First-principles data

LiLu2NbO6 (P21/c), +0.8% biaxial strain in the (010) plane
functional: HISS+SOC
effective mass of electrons: 1.34 m0

tetragonal Co2WAl3 (#115)
functional: r2SCAN
C33: 223.6 GPa
C44: 29.28 GPa
polycrystalline Poisson's ratio ν (Hill average): 0.359
speed of sound (longitudinal, polycrystalline): 5.520 km/s
S-wave velocity of the polycrystalline material: 2.588 km/s
θ_D from the mean sound velocity: 352.0 K